DFT (r2SCAN) run on WSeTe, 2D sheet, under an in-plane biaxial strain of +4.5% (remark: without LO-TO splitting) finished: top zone-centre optical mode = 267 cm-1